Computed values

Crystal	Space group	System	Functional	Remark	Result
ZrCpCl3* + AlCl2* → ZrCpCl2* + AlCl3* on Al-terminated D0_23-ZrAl3(110)	-	-	harmonic transition-state theory on optB88-vdW//rev-vdW-DF2	the same calculation in rev-vdW-DF2 missed its lab check on barriers; no saddle was found on the path	log10 k_fwd (s⁻¹ per site, unit coverages) at 200 °C 12.0; log10 k_fwd (s⁻¹ per site, unit coverages) at 300 °C 12.2; log10 k_fwd (s⁻¹ per site, unit coverages) at 400 °C 12.3; log10 of the reverse rate coefficient in s⁻¹ per surface site at 300 °C, for unit coverages of the reacting species 8.2
W	Pm-3n	dissolved Ir	optB86b-vdW on r2SCAN geometries	the same calculation in r2SCAN missed its lab check	Q_int (equilibrium, from the most stable site) 7.66 eV
4H-SiC	P63mc	Mg on Si's site next to Ti on Si's site, 4H polytype, charge 0, spin 1, on the quasi-cubic site of Si and the quasi-cubic site of Si, about C1 symmetry, nucleus: Ti with 4 C at 1.91 to 2.03 Å, part of the defect, 4.98 Å from the atom with the most spin	PBEsol on HSE06 geometries	transition-metal guests' couplings missed their lab check; the ground state is unsure; much of the isotropic part may be the PAW potential's error; the orbital term is left out, and may be large	A_iso(⁴⁷Ti) 0.71 MHz
reaction 2 MoCl4(g) + 2 N2H4(g) → Mo2N(s) + 3/2 N2(g) + 8 HCl(g)	-	-	r2SCAN+rVV10//rev-vdW-DF2	this method missed its lab check, putting depositions too far uphill	electronic energy of reaction 0.43 eV; Gibbs reaction energy at 200 °C, all gases at 1 bar each -3.69 eV; Gibbs reaction energy at 300 °C, all gases at 1 bar each -4.35 eV; Gibbs reaction energy at 400 °C, all gases at 1 bar each -5.03 eV